DFT results

r2SCAN + one-dimensional multiphonon theory with HSE06 coupling predicts that a nickel-for-zinc substitution (Ni_Zn) in sphalerite (zinc sulphide) (net spin 2 μB at charge 0 and 1 μB at charge -1) (remark: other routes probably dominate; such values missed their lab check badly, and real capture can be far faster) has a direct MPE electron capture cross section at room temperature (initial charge 0) of 4e-21 cm². r2SCAN + one-dimensional multiphonon theory with HSE06 coupling gives As on Ga's site in zinc-blende GaP in F-43m (net spin 0 μB at charge 0 and 1 μB at charge -1) (remark: the carrier changes its orbital on the way; from an extrapolated curve; such values missed their lab check badly, and real capture can be far faster) a direct MPE electron capture cross section at room temperature (initial charge 0) of 1.7e-16 cm². r2SCAN + one-dimensional multiphonon theory with HSE06 coupling predicts that the magnesium–silicon complex (Mg_Si–Si_C) in 4H-silicon carbide (on the quasi-cubic site of C and the quasi-cubic site of Si, net spin 2 μB at charge +2 and 1 μB at charge +1, in a metastable form at charge +1) (remark: one charge is never the lowest (negative U); it has rearranged away from the named sites; from an extrapolated curve; other routes probably dominate; such values missed their lab check badly, and real capture can be far faster) has a direct MPE electron capture cross section at room temperature (initial charge +2) of 2.6e-18 cm². HISS + one-dimensional multiphonon theory with HSE06 coupling predicts that the sulfur–vacancy complex (S_O–V_O) in monoclinic gallium(III) oxide (on the O site with 3 Ga neighbours at a mean 1.91 Å and the O site with 4 Ga neighbours at a mean 2.01 Å, net spin 1 μB at charge +3 and 0 μB at charge +2) (remark: one charge is never the lowest (negative U); the same atoms are lower as another defect; the pair isn't bound at some charges; the host also self-traps holes; the repulsion is overstated; such values missed their lab check badly, and real capture can be far faster) has a hole capture cross section by direct multiphonon emission at room temperature for the defect in charge state +2 of 2.3e-24 cm². r2SCAN + one-dimensional multiphonon theory with HSE06 coupling predicts that the titanium–nitrogen complex (Ti_Hf–Nᵢ) in baddeleyite-type hafnia (net spin 1 μB at charge +2 and 0 μB at charge +1) (remark: a lower electronic state was found; the host also self-traps holes; from an extrapolated curve; such values missed their lab check badly, and real capture can be far faster) has a hole capture cross section by direct multiphonon emission at room temperature for the defect in charge state +1 of 2.7e-18 cm². HISS + one-dimensional multiphonon theory with HSE06 coupling predicts that Pt on Zr's site in monoclinic ZrO2 in P21/c (net spin 1 μB at charge -3 and 0 μB at charge -4, in a metastable form at charge -3) (remark: it has rearranged away from the named sites; one charge is never the lowest (negative U); the repulsion is overstated; such values missed their lab check badly, and real capture can be far faster) has a direct MPE electron capture cross section at room temperature (initial charge -3) of 1.5e-20 cm². HISS + one-dimensional multiphonon theory with HSE06 coupling predicts that an arsenic-for-nitrogen substitution (As_N) in aluminum nitride (net spin 2 μB at charge +2 and 1 μB at charge +1) (remark: the spin is unsure; from an extrapolated curve; other routes probably dominate; such values missed their lab check badly, and real capture can be far faster) has a hole capture cross section by direct multiphonon emission at room temperature for the defect in charge state +1 of 4.6e-21 cm². HSE06 + one-dimensional multiphonon theory gives the bismuth–carbon complex (Bi_Si–C_Si) in silicon (net spin 0 μB at charge +1 and 1 μB at charge 0) (remark: from an extrapolated curve; near or past the s-wave limit, so it only shows fast capture; such values missed their lab check badly, and real capture can be far faster) a direct MPE electron capture cross section at room temperature (initial charge +1) of 1e-13 cm², a direct MPE electron capture cross section at 150 K (initial charge +1) of 1.1e-13 cm², a direct MPE electron capture cross section at 450 K (initial charge +1) of 1.1e-13 cm², a direct multiphonon electron capture coefficient at room temperature for the defect in charge state +1 of 2.2e-06 cm³/s and a local Arrhenius activation energy of the electron-capture cross-section σ_n at about 300 K, trap charge +1 before capture of 0.00 eV.